First-principles data

Crystal & Symmetry & System & Theory & Remark & Result & observed \\
\hline
cubic LaMnO$_3$ & - & P = 12 GPa & DFT (PBE) & - & DOS within ~0.2 eV of E$_F$ 0.237 states/eV per atom; spin polarisation near the Fermi level -27.95 %; highest spin magnetic moment among all atomic sites 2.741 μB & LaMnO3 (orthorhombic, Pnma) at ambient pressure: ordered moment 3.7 μB (for Mn, 4.2 K) \\
C49 TiSi$_2$ & Cmcm & uniaxially strained by -3% along [010] & DFT (PBEsol) & - & DOS within ~0.2 eV of E$_F$ 0.272 states/eV per atom & - \\
InBAs$_2$ & R3m & - & DFT (PBEsol) & - & DOS within ~0.2 eV of E$_F$ 0.137 states/eV per atom & - \\
Hf$_4$C$_3$N & R$\bar{3}$m & - & SCAN & - & DOS within ~0.2 eV of E$_F$ 0.143 states/eV per atom & - \\
PtSn4-type IrSn$_4$ & - & - & DFT (PBEsol) & - & DOS within ~0.2 eV of E$_F$ 0.389 states/eV per atom & - \\
NbSn3S8 & - & sheet, +1% biaxial strain in its plane & DFT (PBE) & - & DOS within ~0.2 eV of E$_F$ 0.365 states/eV per atom; strain energy per atom 1.850 meV per atom; average in-plane stress (tensile positive) 0.802 N/m & - \\
diamond cubic Sn & - & - & optB88-vdW & - & DOS within ~0.2 eV of E$_F$ 0.095 states/eV per atom & - \\
IrRh$_2$Al & P4/mmm & - & SCAN & doubtful & DOS within ~0.2 eV of E$_F$ 0.712 states/eV per atom & - \\
Si$_3$C & R3m & uniaxially strained by -2% along [0001] & DFT (PBEsol) & - & DOS within ~0.2 eV of E$_F$ 0.209 states/eV per atom; mean Fermi velocity ⟨v$_F$⟩ 7.617 10⁵ m/s & - \\
AuAgSn & R3m & - & LDA (VWN) & - & DOS within ~0.2 eV of E$_F$ 0.363 states/eV per atom & - \\
V2CN & P4/mmm & -0.8% biaxial strain in the (110) plane & DFT (PBEsol) & - & DOS within ~0.2 eV of E$_F$ 0.649 states/eV per atom; mean Fermi velocity ⟨v$_F$⟩ 4.594 10⁵ m/s & - \\
TaSnSe$_4$ & P$\bar{3}$m1 & - & r²SCAN+rVV10 & - & DOS within ~0.2 eV of E$_F$ 0.330 states/eV per atom & - \\
TiSnNbTe6 & Cm & - & PBE+D3(BJ) & doubtful & DOS within ~0.2 eV of E$_F$ 0.431 states/eV per atom & - \\
L21 Ni$_2$ZnGe & - & - & DFT (PBE) & - & DOS within ~0.2 eV of E$_F$ 0.471 states/eV per atom; mean Fermi velocity ⟨v$_F$⟩ 6.432 10⁵ m/s & - \\
ordered Ta$_{0.5}$Nb$_{0.5}$Al$_3$ & P4/mmm & - & RPBE & - & DOS within ~0.2 eV of E$_F$ 0.538 states/eV per atom & - \\
NiAuSn6Bi2 & P2 & - & DFT (LDA) & doubtful & DOS within ~0.2 eV of E$_F$ 0.405 states/eV per atom & - \\